Q: What does DFT-r2SCAN give for the (510) surface of Sr3Ga2O6 [Cmc21]?
A: The surface formation energy is 1.02 J/m2.

Q: What does DFT-r2SCAN give for a (110)-oriented surface of ordered CdGe₀.₅Si₀.₅P₂ [I4̄]?
A: The surface formation energy is 0.76 J/m2.